{"compound": "CdHg2Se3", "space_group": "P3m1", "system": "(11-20) surface, 8.7 Å film", "method": "PET-MAD-S 1.6 (machine-learned potential)", "surface energy [J m-2]": 0.25}
{"compound": "titanium niobium nitride (Ti3NbN4)", "space_group": "R-3m", "system": "(11-20) face, 4.5 Å thick", "method": "PET-OMat-S (machine-learned potential)", "surface energy [J m-2]": 2.53}
{"compound": "TiTaSiGe", "space_group": "Cm", "system": "(010) surface, 3.6 Å film", "method": "PET-MAD-S 1.6 (machine-learned potential)", "surface energy [J m-2]": 1.81}
{"compound": "zinc-blende MgSe", "space_group": "F-43m", "system": "(110) surface, 8.4 Å film", "method": "MACE-MPA-0 (machine-learned potential)", "surface energy [J m-2]": 0.45}
{"compound": "(11-20)-oriented Al2NP surface", "space_group": "P3m1", "system": "3.5 Å thick", "method": "PET-MAD-S 1.6+D3(BJ) (machine-learned potential)", "surface energy [J m-2]": 0.58}
{"compound": "(010)-oriented Ca2Ge2Se3Te3 surface", "space_group": "Cm", "system": "7.2 Å thick", "method": "PET-OMAD-S (machine-learned potential)", "surface energy [J m-2]": 0.29}
{"compound": "Pt2GaSb", "space_group": "Pmn21", "system": "(100) surface, 3.8 Å film", "method": "WC", "remark": "doubtful: it includes the strain energy of another functional's geometry", "surface energy [J m-2]": 1.09}
{"compound": "magnesium cadmium zinc oxide (Mg2CdZnO4)", "space_group": "R3m", "system": "(11-20) face, 7.8 Å thick", "method": "DFT (PBE)", "surface energy [J m-2]": 1.30}
{"compound": "strontium hafnium tin oxide (Sr2HfSnO6)", "space_group": "I4/m", "system": "(100) face, 8.7 Å thick", "method": "DFT (PBE)", "surface energy [J m-2]": 1.14}
{"compound": "(110)-oriented rock-salt NiO surface", "system": "7.2 Å thick", "method": "rigid-ion Morse (force field)", "surface energy [J m-2]": 2.07}
{"compound": "(100)-oriented ordered NbAs0.5P0.5 surface", "space_group": "Pmm2", "system": "5.1 Å thick", "method": "DFT (PBEsol)", "surface energy [J m-2]": 2.66}
{"compound": "Ta2NbCN2", "space_group": "Amm2", "system": "(010) surface, 4.6 Å film", "method": "PET-MAD-S 1.6 (machine-learned potential)", "surface energy [J m-2]": 3.21}
{"compound": "rhombohedral LaOF", "space_group": "R-3m", "system": "(0001) surface, 13.4 Å film", "method": "r2SCAN meta-GGA", "surface energy [J m-2]": 0.92}
{"compound": "titanium nickel silicide (TiNiSi2)", "space_group": "Pmn2_1", "system": "(100) face, 7.6 Å thick", "method": "WC", "remark": "doubtful: it includes the strain energy of another functional's geometry", "surface energy [J m-2]": 1.60}
{"compound": "(11-20)-oriented intermetallic AlCu surface", "space_group": "R-3m", "system": "8.2 Å thick", "method": "DFT (PBEsol)", "surface energy [J m-2]": 1.36}
{"compound": "(110)-oriented xenotime YPO4 surface", "system": "9.7 Å thick", "method": "DFT (PBEsol)", "surface energy [J m-2]": 0.95}